Ca₂AgAl₇ [#99], Li atom occupying an Ag lattice site (Li_Ag), site fraction 1/4 by PBEsol → density of states within about 0.4 eV of the Fermi energy 0.264 states/eV per atom